With r²SCAN+rVV10, we obtain for Mg$_3$CdSe$_4$ [No. 31] a mass density of 3.91 g cm⁻³, a decomposition energy ΔE$_d$ (compound minus competing phases) of 15 meV atom⁻¹ and an energy of cohesion of 3.47 eV atom⁻¹.